Computed values

* Th3TlC (Pm-3m): derived from the RPA on the volume (on r²SCAN's orbitals) mass of Th per volume by the RPA 8.66 g/cm³
* Th2NiP2 (P63/mmc): derived from the RPA on the volume (on r²SCAN's orbitals) mass of Th per volume by the RPA 7.47 g/cm³
* rock-salt thorium(IV) carbide (Fm-3m): derived from the RPA on the volume (on r²SCAN's orbitals) mass of Th per volume by the RPA 9.97 g/cm³